DFT results

## SnGeS2Se2, nanosheet, -1% uniaxial strain along a shortest lattice vector
r²SCAN results
energy relative to the unstrained cell: 0.919 meV/atom
uniaxial stress, positive in tension: -0.741 N/m

## rhombohedral Zn2SSe [R3m]
GGA-PBEsol results
lowest optical phonon at the zone centre (negative if imaginary): 60.82 cm⁻¹
mean electronic relative permittivity: 6.725

## monoclinic MgZn5S3Se3 [Pm]
GGA-PBE results
electron effective mass: 0.14 m_e

## Na2H2PCl [Pm]
GGA-PBE results
lattice constant a: 3.960 Å
lattice constant b: 3.580 Å
lattice constant c: 7.928 Å
density: 1.693 g/cm³
mean distance to the nearest neighbour: 2.114 Å
β of the conventional cell: 92.92 °